## amorphous InGaZnO4 generated with a cooling rate of 270 K/ps, Zn atom (neighbours O at 1.88, 1.95 and 2.05 Å; H at 1.75 Å; nearest metal Zn at 2.62 Å; 1.75 Å from the defect) at an O vacancy holding two H (charge 0; as two H on metals; the missing O was bonded to 1 In, 1 Ga and 2 Zn; nearest metals Ga at 1.8 Å, Zn at 2.0 Å, In at 2.2 Å, Zn at 2.3 Å and In at 3.6 Å)
LAK ΔSCF on r2SCAN geometries results
remark: not checked against measurements; a learned potential made the glass
zinc 2p core-level binding energy minus its mean value in the film without defects: 0.17 eV

## the aqueous oxidation of the Si-Ge bond of SiH(OH)2-GeH3 (a cluster model of SiGe) by H2O2, 3 further explicit waters, etchant at 1 mol/L, multistep oxidation
ωB97M-V/SMD//B3LYP-D4 results
remark: this method missed its lab check; ωB97M-V's barriers for Ge and SiGe are far above those from measured etch rates
ΔG‡ at 25 °C (maximum rise in G from the reactants or any prior minimum): 95.0 kJ/mol
log10(k_Eyring/s⁻¹) per bond at 25 °C with 1 mol/L etchant: -3.9
common logarithm of the per-bond second-order rate constant k2 in L mol⁻¹ s⁻¹ (Eyring theory, 25 °C, infinite dilution): -3.9

## amorphous 4:2:3 indium-gallium-zinc oxide, O atom (bonded to 3 In and 1 Zn; 3.71 Å from the defect) at interstitial H (charge -1; as H on metal; nearest metals In at 1.8 Å, In at 2.1 Å, Zn at 2.5 Å, Ga at 2.5 Å and Zn at 3.2 Å)
r2SCAN results
remark: such values missed their lab check; a learned potential made the glass; usually not the lowest form at this charge
¹⁷O NMR quadrupolar coupling parameter C_Q: -1.66 MHz
quadrupolar asymmetry: 0.64

## filled skutterudite LaOs4As12, r2SCAN structure
HSE06 results
average carrier speed at the Fermi level: 3.25 ×10⁵ m/s